Within r2SCAN ΔSCF on r2SCAN+rVV10 geometries, a surface Cu atom (bonded to 9 Cu, and to F of the adsorbate; level with the adsorbate-free surface's top heavy atom; one of 3 alike) beside reacted FNO (split into F (on Cu) and NO (on Cu)) on bare Cu(111) surface (adsorbed at a surface density of 1.14 × 10¹⁴ per cm²) (remark: its lab check passed, but had no case like this; other products may be lower) is found to have a core-level Cu 2p3/2 binding energy (from the Fermi level, calibrated to one measured line) of 932.36 eV, a core-level Cu 2p3/2 binding-energy shift (relative to the substrate's own line) of -0.45 eV, an initial-state part of the Cu 2p3/2 shift (relative to the substrate's own line) of -0.51 eV and a final-state (screening) part of the Cu 2p3/2 shift (relative to the substrate's own line) of 0.06 eV.